Simulation summary

Crystal  Symmetry  Method  Remark  Enthalpy of formation [eV/atom]
TiWN$_2$  Pmm2, no. 25  GGA-PBEsol  -  -1.25
AgCuMn2O4  P63/mmc  PBE+U  -  -1.46
Mn$_2$PtZn  P4mm, no. 99  LAK  not the ground state; doubtful: it includes the strain energy of another functional's geometry  -0.26
Na6S2HCl  C2  PBE+D4  doubtful: it includes the strain energy of another functional's geometry  -0.95